| compound | case | method | remark | harm. freq. [cm⁻¹] |
|---|---|---|---|---|
| (101)-oriented alpha-cristobalite SiO₂ with 4.9 Q3 Si-OH surface sites per nm² | band of the O-H stretch of OH bonded to Hf and Si (one mode per cell) at the reacting site before the step Hf-O-H* + Ti(OMe)4 → Hf-O-Ti(OMe)3* + MeOH (earlier: HfCl4 binds at O-H and loses Cl as HCl, then H2O replaces the grafted group's Cl with OH, releasing HCl (three times)), cell area 1.6 nm² | rev-vdW-DF2 | such values missed their lab check in r2SCAN+rVV10 | 3574 |